Computed values

Formula, Space group, System, Functional, Remark, Result
gaseous TeCl(OEt)⁺, -, "doublet, cation of: chloro(ethoxo)tellurium", ωB97X-D3(BJ), -, Hirshfeld charge on the Te atom 0.84 e; Hirshfeld charge on the Cl atom 0.06 e; Hirshfeld charge on the ethoxo ligand 0.10 e; Hirshfeld spin population on the Te atom 0.71; Hirshfeld spin population on the Cl atom 0.10; Hirshfeld spin population on the ethoxo ligand 0.19
SiO₂ (silicon dioxide), "P3₁21, #152", "α-quartz, uniaxial compression along [2-1-10], all other stress components relaxed", DFT-r2SCAN, -, "shortest Si-O distance (among the unstrained crystal's neighbours, at the highest stress) 1.61 Å; longest Si-O distance (among the unstrained crystal's neighbours, at the highest stress) 1.64 Å"
a-InGaZnO₄, -, "O atom (bonded to 1 In and 2 Ga at 1.83 to 2.20 Å), defect-free, melt-quenched sample 3", LAK on r2SCAN geometries, such values missed their lab check; a learned potential made the glass, quadrupole coupling C_Q of ¹⁷O 4.62 MHz
clean (0001) facet of Ru, -, "dichlorobis(cyclopentadienyl)hafnium adsorbed on a full inhibitor layer of (dimethylamino)trimethylsilane (bound by SiMe3(NMe2) → SiC5H14N* + ½ H2; 1.9 per nm²), less one molecule per cell,, A = 1.57 nm² per cell", optB88-vdW//r2SCAN+rVV10, not checked against measurements, molecular adsorption energy (negative if bound) -1.51 eV
gas-phase dissociation AlH(OtBu)⁻ → AlH + OtBu⁻, -, -, ωB97M-V//ωB97X-D3(BJ), not checked against measurements, dissociation energy at 0 K 2.77 eV
acetone adsorbed on bare α-MoO3(010), -, "not dissociated, surface concentration 0.77E14 cm-2", r2SCAN+rVV10, -, net Bader charge on the adsorbate 0.04 e; vacuum level shift on adsorption -0.90 eV
"polar orthorhombic (Pca21) Hf0.5Zr0.5O2 with Al on 12.5% of the cation sites, Si on 6.25% of the cation sites and compensating vacancies on 3.12% of the O sites", -, "stress-free, one quasi-random Hf13Zr13Al4Si2O62 cell, single domain, axis 1 the long one and 3 along the polarization as counted from fluorite", r2SCAN+rVV10, not checked against measurements; the polar phase is strongly distorted, elastic constant C11 212 GPa; elastic constant C22 334 GPa; elastic constant C33 339 GPa; elastic constant C23 117 GPa; elastic constant C13 63 GPa; elastic constant C12 91 GPa
zinc-blende ZnSe, F-43m, interstitial Ta, DD-RSH-CAM, a lower state may be missing; this method missed its lab check on levels, emission width at 300 K (hole capture at charge +1) 0.34 eV
HCO* ⟶ CH* + O* at the Al-terminated (110) facet of γ-phase TiAl, -, -, rev-vdW-DF2, -, C-O distance in the transition state (breaking bond) 1.79 Å; magnitude of the transition state's imaginary frequency (rigid slab) 547 cm-1; net Bader charge on the adsorbate in the transition state -2.42 e; zero-point correction to the forward barrier -0.06 eV
bare Rh(111), -, "butanethiol adsorbed, 0.99 nm² cell", optB88-vdW//r2SCAN+rVV10, not checked against measurements; its electronic state is in doubt; r2SCAN+rVV10's magnetism here may be an artefact, molecular adsorption energy (negative if bound) -1.62 eV
"Hf₀.₅Zr₀.₅O₂ in the polar orthorhombic Pca2_1 structure with La replacing 6.25% and Al replacing 6.25% of the cations, charge-balanced by vacancies on 3.12% of the O sites", -, "fully relaxed Hf₁₄Zr₁₄La₂Al₂O₆₂ supercell, one special quasi-random structure", DFT-HSE06, not checked against measurements; the polar phase is strongly distorted, Hill bulk modulus 175 GPa; Hill shear modulus 73 GPa
Ru₃YB₂, "P6/mmm, #191", cell and coordinates from the r²SCAN meta-GGA, PBEsol + Boltzmann transport with a constant relaxation time, the same calculation in r2SCAN missed its lab check on Hall coefficients for a constant mean free path, ordinary weak-field Hall coefficient at 295 K (negative if electron-like) (field along a) 1.79 ×10⁻¹⁰ m³/C; ordinary weak-field Hall coefficient at 295 K (negative if electron-like) (field along c) 0.704 ×10⁻¹⁰ m³/C; ordinary weak-field Hall coefficient at 295 K (negative if electron-like) (averaged over directions) 1.43 ×10⁻¹⁰ m³/C
asymmetric 35.4° grain boundary (1 -4 1)/(-11 -4 5) (Σ27) in fcc Cu, -, -, PBEsol + Landauer transport, the same calculation in r2SCAN missed its lab check, specific resistance 0.168 fΩ m²; mean electron reflection probability 16.0 %; Landauer conductance per area 0.9524 ×10¹⁵ S/m²
C (carbon), "Fd-3m, #227", "Hᵢ, net magnetization 0 μB (q = +1), 1 μB (q = 0)", HSE06 + one-dimensional multiphonon theory, "from an extrapolated curve; other routes probably dominate; such values missed their lab check badly, and real capture can be far faster", direct multiphonon capture cross-section at 300 K (electron capture at charge +1) 7.6e-21 cm²; direct multiphonon capture cross-section at 150 K (electron capture at charge +1) 5.9e-21 cm²; direct multiphonon capture cross-section at 450 K (electron capture at charge +1) 2.9e-20 cm²; direct multiphonon capture coefficient at 300 K (electron capture at charge +1) 1.3e-13 cm³/s; activation energy of the capture cross-section near 300 K (electron capture at charge +1) 0.05 eV
gaseous MoF4(NH2), -, name: amidotetrafluoromolybdenum, ωB97M-V//ωB97X-D3(BJ), -, change in the cation's energy on relaxing from the neutral's geometry -0.38 eV; change in the anion's energy on relaxing from the neutral's geometry -0.61 eV
bare amorphous Al₂O₃ substrate, -, "C atom (in C2H6Al; bonded to 3 H and Al) of reacted AlMe3 (split into C2H6Al (on Al and O) and CH3 (on Al)), surface coverage 0.90 nm⁻²", r2SCAN+rVV10, "one small patch, and a learned potential made the glass; other products may be lower", bond length C-H 1.09 Å; bond length C-Al 1.93 Å; height above the adsorbate-free surface's top heavy atom 2.7 Å
Mo₂C (dimolybdenum carbide), "Pbcn, #60", "Ru diffusing by the vacancy mechanism, substituting for Mo, with an Mo vacancy partner, cell setting a < c < b", DFT-r2SCAN, not checked against measurements, solute-vacancy binding energy (positive if they attract) 0.39 eV
the reaction HCOOH* → CHOH* + O* on Mo(110) precovered with 5.3 Cl per nm², -, 1.12 nm² cell, rev-vdW-DF2, "this method missed its lab check on clean surfaces' barriers; the layer rearranges into a higher form than its reference, and a lower one may exist; the barrier may be too high, as the path starts above the reactants' lowest state", activation barrier from the adsorbed reactant 0.35 eV
oxygen vacancy (V_O) in amorphous indium zinc oxide with In:Zn = 5:1, -, averaged over sites, HSE06 (relaxed in HSE06) + transition-state theory with r2SCAN prefactors, a learned potential made the glass; not checked against measurements, "log10 of the lowest-barrier hop's rate per second (charge +2, the vacancy moves, at 100 °C) 5.4; log10 of the lowest-barrier hop's rate per second (charge +2, the vacancy moves, at 250 °C) 7.4; log10 of the lowest-barrier hop's rate per second (charge +2, the vacancy moves, at 400 °C) 8.7"
diamond-cubic germanium, -, "v_Ge-Hᵢ associate, net magnetization 1 μB (q = 0), 0 μB (q = -1)", DD-r2SCAN, the spin is unsure; a lower electronic state was found; such values missed their lab check, vertical emission energy if radiative (electron capture at charge 0) 0.44 eV; vertical photoionization energy (electron release from charge -1) 0.61 eV; vertical emission energy if radiative (hole capture at charge -1) 0.10 eV; vertical photoionization energy (hole release from charge 0) 0.26 eV
a 2-atom Pt cluster on bare TiN(100), -, "lowest form found, unreacted with the surface", DFT-PBEsol, the same calculation in r2SCAN+rVV10 missed its lab check, binding energy per atom against isolated adatoms (positive if bound) 0.39 eV; energy to detach one atom as an isolated adatom 0.78 eV; energy per atom relative to the bulk metal 1.70 eV
"hydroxylated monoclinic HfO2(-111), with 2.3 terminal OH and 2.3 bridging OH per nm²", -, "band of the bend of OH bonded to two Hf (the lower in wavenumber of 2 such; 2 modes per cell) at the reacting site before the step O-H* + WF6 → O-WF5* + HF, 1.3 nm² cell", r2SCAN+rVV10, such values missed their lab check in r2SCAN+rVV10, harmonic wavenumber (intensity-weighted mean) 936 cm-1; harmonic wavenumber with D in place of H 679 cm-1
Na substituted at the Ti position in non-crystalline TiN, -, averaged over sites, RPBE on r2SCAN geometries, not checked against measurements; a learned potential made the glass, substitution energy (against bulk Na and bulk Ti) 2.31 eV
the reactant complex of the gas-phase addition Ta((CH3)3CN)(N(CH3)2)3 + CH3OH → Ta((CH3)3CNH)(N(CH3)2)3(CH3O), -, singlet, r2SCAN-D4//ωB97X-D3(BJ), not checked against measurements, enthalpy at 298 K relative to the separated reactants -30.7 kJ/mol